First-principles data

CuBa₂P₂ (C2/m) was studied in r²SCAN+rVV10, where its colour CIELAB (L*) equals 66, its colour CIELAB (a*) equals 2, its colour CIELAB (b*) equals -3 and its colour CIELAB (C*) equals 4.

Within r2SCAN, TlPtLa (P6̄2m) is found to have a colour CIELAB (L*) of 77, a colour CIELAB (a*) of 3, a colour CIELAB (b*) of 6 and a colour CIELAB (C*) of 7.

YRhGe (Pnma) was studied in r2SCAN, where its colour CIELAB (L*) equals 73, its colour CIELAB (a*) equals -2, its colour CIELAB (b*) equals 2 and its colour CIELAB (C*) equals 3.

Zn₉Mg₂La₃ (Immm) was studied in r2SCAN, where its colour CIELAB (L*) equals 83, its colour CIELAB (a*) equals 0.00, its colour CIELAB (b*) equals -1 and its colour CIELAB (C*) equals 1.

Within r2SCAN, Pd₂NiAs₂ (Ibam) is found to have a colour CIELAB (L*) of 81, a colour CIELAB (a*) of 1, a colour CIELAB (b*) of 1 and a colour CIELAB (C*) of 2.

Within r2SCAN, La6Co2Ru (C2/m) is found to have a colour CIELAB (L*) of 80, a colour CIELAB (a*) of 0.00, a colour CIELAB (b*) of -1 and a colour CIELAB (C*) of 1.

Within r2SCAN, Fe₂CaSi₂ (I4/mmm) is found to have a colour CIELAB (L*) of 76, a colour CIELAB (a*) of -1, a colour CIELAB (b*) of 4 and a colour CIELAB (C*) of 5.

Within r2SCAN, Heusler InAg₂Sm is found to have a colour CIELAB (L*) of 79, a colour CIELAB (a*) of -3, a colour CIELAB (b*) of 9 and a colour CIELAB (C*) of 10.

NpPo (R3̄m) was studied in r²SCAN+rVV10, where its colour CIELAB (L*) equals 62, its colour CIELAB (a*) equals 2, its colour CIELAB (b*) equals 8 and its colour CIELAB (C*) equals 9.

AgLa₂Si₃ (Fmmm) was studied in r2SCAN, where its colour CIELAB (L*) equals 73, its colour CIELAB (a*) equals 1, its colour CIELAB (b*) equals 2 and its colour CIELAB (C*) equals 3.

Within r2SCAN, Ga₂Ir₂Sr₂B (C2/m) is found to have a colour CIELAB (L*) of 70, a colour CIELAB (a*) of 2, a colour CIELAB (b*) of -2 and a colour CIELAB (C*) of 3.

Within r2SCAN, Sn₄AgRu (I4/mcm) is found to have a colour CIELAB (L*) of 79, a colour CIELAB (a*) of -1, a colour CIELAB (b*) of -1 and a colour CIELAB (C*) of 2.

Within r2SCAN, Ni₇Er₃B₂ (P6₃/mmc) is found to have a colour CIELAB (L*) of 80, a colour CIELAB (a*) of 3, a colour CIELAB (b*) of 3 and a colour CIELAB (C*) of 4.

MnFe3 (P63/mmc) was studied in r2SCAN, where its colour CIELAB (L*) equals 82, its colour CIELAB (a*) equals -1, its colour CIELAB (b*) equals 1 and its colour CIELAB (C*) equals 1.

copper gallium telluride (R3m) was studied in r²SCAN+rVV10, where its colour CIELAB (L*) equals 62, its colour CIELAB (a*) equals -1, its colour CIELAB (b*) equals -6 and its colour CIELAB (C*) equals 6.

Sn₆InMg (P4/mmm) was studied in r2SCAN, where its colour CIELAB (L*) equals 94, its colour CIELAB (a*) equals 0.00, its colour CIELAB (b*) equals 0.00 and its colour CIELAB (C*) equals 0.00.